DFT results

DFT-r2SCAN predicts that KTlBr2 (space group P-3m1) has a formation energy of -1.6 eV/atom. SevenNet-l3i5 (machine-learned potential) predicts that Ba2AlTaO6 (space group No. 123) has an elastic constant C44 of 112.0 GPa.